Crystal & Symmetry & Theory & Remark & Result \\
\hline
RbKNaP & P6$_{3}$mc, no. 186 & SOGGA & - & harmonic average of the effective mass of holes over crystal directions 0.994 m_0; arithmetic mean of the Voigt and Reuss shear moduli 10.43 GPa; Hill-averaged Young's modulus 26.05 GPa; elastic stiffness c11 35.49 GPa; elastic stiffness c12 12.34 GPa \\
BaPdO3 & P63/mmc & MACE-MPA-0 (machine-learned potential) & doubtful: the cell is unstable against strain in DFT & elastic stiffness c11 121.7 GPa; elastic stiffness c12 51.60 GPa; elastic stiffness c13 21.66 GPa; elastic stiffness c33 131.0 GPa; elastic stiffness c44 -18.93 GPa \\